Simulation summary

* Mn₂Pd₈Si (Immm): DFT-r2SCAN max. atomic-sphere spin moment m_s 4.17 μ_B
* La2Co2Ni (C2/m): DFT-r2SCAN max. atomic-sphere spin moment m_s 1.60 μ_B
* CaFeIrC2 (Cm): DFT-r2SCAN max. atomic-sphere spin moment m_s 1.09 μ_B
* Cr₂SbS₂ (P2₁/m): DFT-r2SCAN max. atomic-sphere spin moment m_s 2.60 μ_B
* Ti2FePd9 (P4/mmm): DFT-r2SCAN max. atomic-sphere spin moment m_s 3.64 μ_B
* cerium monoantimonide (P4/mmm): r²SCAN+rVV10 max. atomic-sphere spin moment m_s 1.21 μ_B; vs experimental value: CeSb (phase not stated): ordered moment 2.1 μB (for Ce, 4.2 K)
* Li₂CrCl₄ (C2/m): r²SCAN+U max. atomic-sphere spin moment m_s 3.45 μ_B
* PdSnF₆ (P3̄1c): DFT-r2SCAN max. atomic-sphere spin moment m_s 1.46 μ_B